Simulation summary

formula; symmetry; system; method; remark; maximum zone-center phonon frequency (no LO-TO splitting) [1/cm]
VMnAl2; F-43m; -3% [110] uniaxial strain; DFT-PBEsol; without LO-TO splitting; 432